| formula | space group | method | remark | enthalpy of formation [eV/atom] |
|---|---|---|---|---|
| Al2Te2ClBr | Cm | MS-PBEl | doubtful: it includes the strain energy of another functional's geometry | -0.89 |
| RhPdNi2Ga2 | #99 | GGA-PBEsol | - | -0.40 |